DFT results

GaN(0001) with adsorbed H, reaction GaCH3(g) → GaCH3* (adsorption of a growth species), H coverage of 3/4 monolayer, surface supercell of 1.05 nm²
functional: RPBE//r²SCAN+rVV10
remark: not checked against measurements
adsorption energy (negative if bound): -1.57 eV